{"compound": "α-cristobalite SiO2(101) with 4.9 single silanols per nm²", "system": "surface O atom (bonded to Si, and to Zr of the adsorbate; 0.1 Å above the adsorbate-free surface's top heavy atom) beside reacted ZrCp(NMe2)3 (turned into C11H24N3Zr (with H from the slab, on O)), coverage 0.61 per nm²", "method": "r2SCAN ΔSCF on r2SCAN+rVV10 geometries", "remark": "its lab check passed, but had no case like this; other products may be lower", "O 1s binding energy (referenced to the vacuum level of the adsorbate-free surface, calibrated to one measured line) [eV]": 536.13, "EB(O 1s) − EB(substrate O 1s) [eV]": -1.84, "initial-state contribution to the substrate-referenced oxygen 1s binding-energy shift [eV]": -1.04, "final-state term of ΔEB(O 1s) relative to the substrate peak [eV]": -0.80}
{"compound": "MeOH adsorbed on a free sheet of graphene", "system": "coverage 0.77 per nm², intact", "method": "rev-vdW-DF2//r2SCAN+rVV10", "electronic adsorption energy ΔE_ads, exothermic negative [eV]": -0.19}
{"compound": "OH-terminated m-HfO₂(1̄11) (terminal OH: 2.3 nm⁻², bridging OH: 2.3 nm⁻²)", "system": "C atom (in C9H17HfN2O3; bonded to 3 H and N; one of 3 alike) of the adsorbed product of the step O-Hf(C5H5)(NMe2)2* + O3 → O-Hf(C5H5)(NMe2)(NMeCH2-OOOH)* (earlier: HfCp(NMe2)3 binds at O-H and loses NMe2 as HNMe2), coverage 0.76 per nm²", "method": "r2SCAN+rVV10", "remark": "the product may have lower forms", "interatomic distance between bonded C and H atoms [angstrom]": 1.09, "interatomic distance between bonded C and N atoms [angstrom]": 1.47, "z coordinate relative to the highest non-hydrogen atom of the slab without adsorbate [angstrom]": 1.2}
{"compound": "Ni3Si", "space_group": "Pm-3m", "system": "N trapped at a vacancy of Ni, N next to 5 Ni, including the vacancy's formation, N taken from NH3 with release of H2, removed Ni referred to the pure element", "method": "PBEsol on rescaled r2SCAN geometries", "remark": "not checked against measurements", "energy of solution ΔE_sol (ZPE not included) [eV]": 3.74, "heat of solution with the ZPE correction calculated in r2SCAN [eV]": 3.36}
{"compound": "cubic BN", "system": "B self-interstitial (Bᵢ), charge +2, spin 1/2, about C3v symmetry, nucleus: B with 4 N at 1.47 to 1.71 Å and 1 B at 1.72 Å, 1.72 Å from the atom with the most spin, mean of 3 alike", "method": "r2SCAN on HSE06 geometries", "remark": "this charge is never the stable one", "¹¹B quadrupolar coupling constant CQ [MHz]": -2.62, "net unpaired spin inside the atomic Voronoi polyhedron [electrons]": 0.021}
{"compound": "H at an interstitial site in amorphous In-Ga-Zn oxide (In:Ga:Zn = 2:1:3 at. ratio)", "system": "162-atom sample no. 1", "method": "r2SCAN + transition-state theory", "remark": "a learned potential made the glass; the activation energy is too high, to judge by measurements", "base-10 logarithm of the defect diffusivity in cm²/s at 100 °C in the +1 charge state": -19.9, "base-10 logarithm of the defect diffusivity in cm²/s at 200 °C in the +1 charge state": -16.1, "base-10 logarithm of the defect diffusivity in cm²/s at 300 °C in the +1 charge state": -13.5, "base-10 logarithm of the defect diffusivity in cm²/s at 400 °C in the +1 charge state": -11.8}
{"compound": "Ru", "system": "substitutional Pd dopant (Pd_Ru)", "method": "RPBE", "remark": "the same calculation in PBEsol missed its lab check", "relaxation volume ΔV_rel [Å3]": 1.4, "dE_f/dε for biaxial strain in the (001) plane, tension positive [meV/%]": -28, "slope of defect formation energy vs. axial tensile strain, uniaxial stress in the [100] direction [meV/%]": -10}
{"compound": "(0001)-oriented α-Al₂O₃ with a bare surface", "system": "band of the antisymmetric Si-C stretch of CH3 bonded to Si (mixed with the rock of CH3 bonded to Si; one mode per cell) at the reacting site after the step SiMe3(NMe2) → SiMe3* + NMe2*, 1.4 nm² cell", "method": "GGA-PBEsol", "remark": "such values missed their lab check in r2SCAN+rVV10; the product may have lower forms", "harmonic frequency ω [cm⁻¹]": 661}